Compound; Space group; Case; Functional; Remark; Surface energy [J/m2]
V2Fe4BeSi; P4/mmm; (201) surface, no spin; r²SCAN; -; 3.78
ReTc3; Pm-3n; (210) surface; PBEsol; -; 3.22
Ba3Si(BF4)4F6(0 0 1) surface; P1, No. 1; -; r²SCAN; -; 0.21
Cu3Au-type Mn3Ge(1 1 0) surface; -; -; r²SCAN; -; 1.61
InSn3Sb(1 0 0) surface; C2/m, No. 12; -; r²SCAN+rVV10; -; 0.66
Y3GeO7(1 1 0) surface; C222_1, No. 20; -; r²SCAN; may be polar; 0.78
Pb3YbSn2S8(0 1 -1) surface; P1, No. 1; -; r²SCAN+rVV10; perhaps lowered by a distortion; 0.39
Ba2Si5N8; Pmn21; (101) surface; r²SCAN; may be polar; 1.97
HgGa6GeAs8(2 1 0) surface; F-43m, No. 216; -; r²SCAN; -; 0.72
La3Ni26(01-12) surface; P-3m1, No. 164; -; r²SCAN; -; 1.99
Be2Sb2O7(1 -1 1) surface; P-1, No. 2; -; PBEsol; -; 1.04
Be3P2(1 1 1) surface; Ia-3, No. 206; -; r²SCAN; -; 0.57